First-principles data

When an O atom (neighbours Zn at 1.95 Å (which has 4 O), Ga at 1.97 Å (4 O), Zn at 2.02 Å (4 O), Zn at 2.18 Å (5 O)) in InGaZnO4 quenched into the amorphous state at 3 K ps⁻¹ (defect-free, quenched sample 2, 1 eV broadening, energy scale calibrated to ZnO's measured peak) is calculated with r2SCAN with a full core hole (remark: such values missed their lab check; a learned potential made the glass), the oxygen K-edge photoabsorption onset (defined by σ reaching 0.25 Mb) is 532.18 eV, the O K-edge XAS intensity-weighted average energy (IWAE, 528–548 eV) is 538.28 eV, the location of the 1st of 3 maxima in the O K-edge absorption cross-section is 534.9 eV, the energy of the 2nd of 3 peaks in the O K-edge XANES is 537.7 eV and the hν at O K-edge XAS peak 3 of 3 is 543.3 eV.